First-principles data

Task: estimate the DFT-HSE06 result for Pd substituting for Ni (next to 5 Co, 2 Fe and 5 Ni) in Fe2Co3Ni4 [C2/m] (1 in 16) (remark: doubtful: it includes the strain energy of another functional's geometry).
Answer: energy of substitution -0.11 eV

Q: What does optB88-vdW give for Ga substituting for Ir in B2 IrAl [Pm-3m] (1 in 16)?
A: The N(E) within ~0.4 eV of EF is 0.325 states/eV per atom.

Task: estimate the DFT-PBEsol result for Sb substituting for As (site 3 of 6) in InGa7P2As6 [Cm] (1 in 12).
Answer: energy of substitution 0.54 eV

Task: estimate the DFT-HSE06 result for the (101) surface of BaAl2Si2 [I4/mmm] (8.0 Å film) (remark: doubtful: it includes the strain energy of another functional's geometry).
Answer: surface formation energy 0.67 J m⁻²

Q: What does DFT-r2SCAN give for Au substituting for Ni (site 2 of 2) in Ni2AgCuIn8 [P422] (1 in 4)?
A: The N(E) within ~0.4 eV of EF is 0.411 states/eV per atom.

Q: What does rev-vdW-DF2 give for a (100)-oriented surface of tetragonal Cs2CaI4 [I4/mmm, No. 139] (slab thickness = 15.1 Å)?
A: The electron affinity χ is 2.16 eV.

Task: estimate the r2SCAN+SOC result for tetragonal TiNb4C4 [I4/m, No. 87].
Answer: N(E) within ~0.2 eV of EF 0.450 states/eV per atom

Q: What does DFT (LDA) give for Sb replacing Se (SbSe) in triclinic Mo2SSeTe2 [P1, No. 1] (1 of 6 replaced) (remark: doubtful: it includes the strain energy of another functional's geometry)?
A: The energy of substitution is 1.84 eV.

Task: estimate the vdW-DF3-opt2 result for a (101)-oriented surface of tetragonal BaCaGa [P4/nmm, No. 129] (slab thickness = 17.2 Å) (remark: doubtful: it includes the strain energy of another functional's geometry).
Answer: surface formation energy 0.58 J m⁻²

Q: What does PET-MAD-S 1.6 (machine-learned potential) give for YZrGe [P4/nmm]?
A: The bulk modulus B is 76 GPa.

Task: estimate the DFT-PBEsol result for a (100)-oriented surface of tetragonal NbWMo3 [I4mm, No. 107] (slab thickness = 11.1 Å).
Answer: N(E) within ~0.2 eV of EF 0.925 states/eV per atom

Q: What does DFT-r2SCAN give for a neutral Sr monovacancy (VSr) (site 2 of 2) in rhombohedral Sr2NiCu [R3m, No. 160] (28-atom supercell, elemental reference states)?
A: The ΔEf is 2.17 eV.